DFT results

compound, system, functional, remark, scatter (1σ) of the core-level Zn 2p binding-energy shift (over 20 sites where that is Zn) [eV]
amorphous In-Zn oxide (In:Zn = 1:3), nearest metal to an H on metal at an O vacancy holding one H (charge +1), HSE06 ΔSCF on r2SCAN geometries, not checked against measurements; a learned potential made the glass; some sites aren't minima in HSE06; some sites include a lasting rearrangement of the glass, 0.23